PBEsol+SOC gives Ga3AlN2As2 in Cm a N(E) within ~0.2 eV of E_F of 0.130 states/eV per atom.

DFT-PBEsol predicts that O8 P2 Sr1 Ta1 in No. 12 (-1% biaxial strain in the (001) plane) has a theoretical band gap of 0.00 eV.

MACE-MPA-0 (machine-learned potential) predicts that Cd5S4Te in R3m has a cell volume per atom of 28.2 Å^3/atom.

DFT-r2SCAN gives Ba3 Co1 O6 in No. 12 a N(E) within ~0.2 eV of E_F of 0.391 states/eV per atom and an electron spin polarization in an energy window around E_F of -99.80 %.

DFT-HSE06 predicts that Be3 Mg1 Se1 Te3 in No. 160 has a theoretical minimum direct band gap of 2.453 eV and a harmonic mean of the directional hole effective masses of 0.424 m_0.

PBEsol+DMFT gives aluminium orthovanadate in No. 13 a theoretical band gap of 2.27 eV.

r²SCAN+SOC predicts that Au5 W1 in No. 65 has a N(E) within ~0.2 eV of E_F of 0.722 states/eV per atom.

DFT-r2SCAN gives Be2 Cd1 S5 Zn2 in No. 160 (remark: without LO-TO splitting) a highest Γ-point phonon frequency of 632 cm-1.

DFT-HSE06 gives Ag1 Ge1 N1 O1 in No. 59 (remark: doubtful: it relaxed to a cell whose proportions differ from the given one's by over 8%) a frequency of the lowest Γ-point optical mode (negative values denote imaginary frequencies) of 22.27 cm-1.

DFT-r2SCAN predicts that Li2Ta2SeS3 in P3m1 (-1.5% uniaxial strain along [1-100]) has a lattice constant a of 3.348 Å, a c-axis length of 13.15 Å, a crystallographic density D_x of 7.101 g/cm3, an average nearest-neighbor distance ⟨d_NN⟩ of 2.507 Å, a minimum first-shell coordination distance d_min of Se of 2.581 Å and a longest Se–neighbour distance in the first coordination sphere of 2.658 Å.

PET-MAD-S 1.6 (machine-learned potential) predicts that As2 In3 N1 in No. 156 (+2% biaxial strain in the (10-10) plane) has a frequency of the lowest Γ-point optical mode (negative values denote imaginary frequencies) of 38.51 cm-1.

DFT-r2SCAN gives Cs1 In1 O4 Rb1 Sc1 in No. 10 (remark: without LO-TO splitting) a highest Γ-point phonon frequency of 500 cm-1.

mBEEF gives N4 Nb1 Ti1 Zr2 in No. 25 (on the lattice of HfZr2TiN4) a theoretical band gap of 0.00 eV.

HISS+SOC predicts that Cs4 P2 Zn1 in No. 166 (-1.6% biaxial strain in the (0001) plane) has a theoretical minimum direct band gap of 2.097 eV.

r²SCAN+D3(BJ)-ATM predicts that Ga3 In1 O8 Zn2 in No. 166 has a formation energy from the elements of -1.95 eV/atom.

r²SCAN-L gives Hf8Rh2AgAu in I4/mmm (-1% biaxial strain in the (110) plane) a theoretical band gap of 0.00 eV.

BEEF-vdW predicts that Au1 Cl1 Cs2 in No. 123 has a formation energy from the elements of -1.30 eV/atom.

CHGNet 0.3.0 (machine-learned potential) gives Ga1 Si1 Ti1 in No. 63 (-0.8% uniaxial strain along [010]) (remark: without LO-TO splitting) a highest Γ-point phonon frequency of 373 cm-1.

TASK gives Al3 Cu1 P2 Se2 in No. 115 a harmonic mean of the directional hole effective masses of 0.878 m_0.

Tersoff (force field) predicts that ordered Ge0.25Si0.75 in No. 115 (at 1 GPa) has a cell volume per atom of 20.4 Å^3/atom.

DFT-r2SCAN gives Lu1 N3 W1 in No. 11 a crystallographic density D_x of 8.988 g/cm3, an average nearest-neighbor distance ⟨d_NN⟩ of 1.959 Å, a lattice constant a of 5.653 Å, a lattice parameter b of 3.472 Å, a c-axis length of 7.752 Å and a lattice parameter β (conventional cell) of 103.3 degrees.

GW (G0W0 from r²SCAN) gives Cs1 Sc1 Te2 in No. 166 a theoretical band gap of 2.14 eV.

DFT-HSE06 predicts that Ti2Rh in I4/mmm (+0.5% biaxial strain in the (100) plane) has a cell volume per atom of 15.2 Å^3/atom.

PET-OMat-S (machine-learned potential) gives CoInSn4 in P4/mmm (remark: without LO-TO splitting) a highest Γ-point phonon frequency of 151 cm-1.